Computed values

Calculations on tetragonal ordered Sn0.5Ge0.5O2 (space group I4_1/a) with HSE06@PBE yield a computed band gap Eg of 2.55 eV.

With DFT-r2SCAN, we obtain for monoclinic zirconium tantalum carbide ZrTa4C5 (space group C2/m) (biaxial ε∥ = +2.4%, (001) plane) a computed band gap Eg of 0.00 eV.

Calculations on orthorhombic tridymite (SiO2) (space group C222_1) (uniaxial [100] strain of -1.2%) with GLLB-SC yield a computed band gap Eg of 9.87 eV. In the lab, unstrained SiO2 (phase not stated) shows a band gap of 9.0 eV (indirect).

Calculations on monoclinic CdZn2SSe2 (space group Cm) (+1% [100] uniaxial strain, lateral dimensions fixed) with DFT-PBEsol yield a computed band gap Eg of 1.07 eV.

With GW (G₀W₀@LDA), we obtain for wurtzite SiGe (space group P63mc) a computed band gap Eg of 0.80 eV. When Si0.5Ge0.5 (alloy, amorphous) is measured, the optical gap is 1.45 eV (film, hydrogenated a-Si,Ge:H, about 50 at.% Ge, glow discharge, Tauc plot).

Calculations on trigonal SiC2 (space group P-3m1) with GW (G₀W₀@PBE) yield a computed band gap Eg of 0.88 eV.

Calculations on hexagonal sodium lithium niobium oxide Na2LiNbO4 (space group P-6m2) with DFT-PBEsol yield a computed band gap Eg of 0.00 eV.

Calculations on monoclinic AlB3N3P (space group Cm) (uniaxial [001] strain of -1.5%) with DFT (LDA) yield a computed band gap Eg of 0.00 eV.

Calculations on InAlBN3 (space group P3m1) with HSEsol yield a computed band gap Eg of 2.22 eV.

With DFT-PBE, we obtain for tetragonal manganese selenide MnSe (space group I-4m2) (under biaxial strain of +2% in the (110) plane, other dimensions fixed) a computed band gap Eg of 1.39 eV. As measured, unstrained MnSe (NaCl type, Fm-3m) has a band gap of 2.5 eV.

With revPBE, we obtain for SnGeSi (space group P3m1) (+2.4% uniaxial strain along [0001]) a computed band gap Eg of 0.00 eV.

Calculations on orthorhombic Fe3Co3Pt2 intermetallic (space group Pmmm) (uniaxial [100] strain of +2.25%) with rSCAN yield a computed band gap Eg of 0.00 eV.

With DFT (LDA), we obtain for orthorhombic zirconium niobium nitride ZrNb2N3 (space group Immm) (biaxial ε∥ = -1%, (001) plane) a computed band gap Eg of 0.00 eV.

With DFT-PBEsol, we obtain for cubic strontium titanium tin oxide Sr2TiSnO6 (space group Fm-3m) (biaxial ε∥ = +1%, (001) plane) a computed band gap Eg of 3.09 eV.

Calculations on orthorhombic hafnium zirconium sulfide HfZr2S6 (space group Immm) with DFT-PBEsol yield a computed band gap Eg of 0.00 eV.

Calculations on orthorhombic sodium iron zinc arsenide Na4Fe3ZnAs4 (space group Pmm2) (uniaxial [100] strain of +1%) with TPSS yield a computed band gap Eg of 0.00 eV.

Calculations on orthorhombic SiSe2 (space group Ibam) (biaxial ε∥ = +1.5%, (100) plane) with DFT (LDA) (remark: doubtful: it relaxed to a cell whose proportions differ from the given one's by over 8%) yield a computed band gap Eg of 1.35 eV. Measurements on unstrained SiSe2 (phase not stated) find a band gap of 2.4 eV.

With r2SCAN+rVV10, we obtain for ZrSnS4 (space group P-3m1) a computed band gap Eg of 1.24 eV.

With DFT-PBE, we obtain for SnPtS4 (space group P2/m) (+2% biaxial strain in the (100) plane) a computed band gap Eg of 0.47 eV.

With PBEsol+U, we obtain for trigonal ordered CuIn0.5Ga0.5O2 (space group P-3m1) (uniaxial [1-100] strain of +2.4%) a computed band gap Eg of 0.48 eV.

Calculations on rhombohedral ordered Zr0.8Hf0.2O2 (space group R-3m) with AM05 yield a computed band gap Eg of 3.37 eV.

With rSCAN, we obtain for tetragonal In3P2Sb (space group I-4m2) a computed band gap Eg of 0.29 eV.

Calculations on orthorhombic ordered Sn0.5Ge0.5S (space group Pmn2_1) (at 2 GPa) with rVV10 yield a computed band gap Eg of 0.79 eV.

Calculations on tetragonal sodium germanide NaGe5 (space group P-42_1m) (+2% [110] uniaxial strain, lateral dimensions fixed) with DFT (LDA) yield a computed band gap Eg of 0.00 eV.